DFT results

compound, space group, functional, result
2H-tungsten ditelluride, -, hybrid DFT (HSE06), volume 27 Å³/atom
orthorhombic Al2Si, "Immm, No. 71", "r2SCAN, from the Fermi surface", mean plasma frequency 12.47 eV